Computed values

## low-density amorphous structure of InGaZnO₄ at 5.53 grams per cubic centimetre, In atom (bonded to 4 O and 1 H; to 5 O without the defect; 2.13 Å from the defect) at an O vacancy holding two H (charge +2; as one H on metal and a hydroxyl; the missing O was bonded to 2 In and 2 Zn; nearest metals In at 1.9 Å, In at 2.1 Å, Zn at 2.4 Å, Zn at 3.1 Å and Ga at 3.6 Å)
HSE06 on r2SCAN geometries results
remark: such values missed their lab check, which had only other elements; a learned potential made the glass
¹¹⁵In quadrupolar coupling constant C_Q: -226 MHz